Computed values

Crystal; Space group; System; Method; Remark; Highest-frequency Γ mode without LO–TO splitting [cm-1]
Na2TlNbO4; I-42m; -3% biaxial strain in the (001) plane, other dimensions held; DFT (PBEsol); without LO-TO splitting; 810